Simulation summary

| crystal | symmetry | system | functional | remark | lowest optical phonon frequency at Γ (imaginary shown as negative) [cm-1] |
|---|---|---|---|---|---|
| rhombohedral FeNiC₂O₆ | R3̄ | - | MACE-MPA-0 (machine-learned potential) | not the ground state | 165.9 |
| orthorhombic CaPbTi₂O₅Te | Amm2 | - | PBE | - | 42.51 |
| anti-Ruddlesden-Popper Ca₄Sb₂O | - | biaxial ε_∥ = -2%, (001) plane | PET-OMat-S (machine-learned potential) | - | -30.69 |
| 4H-germanium carbide | - | - | PBEsol | - | 117.2 |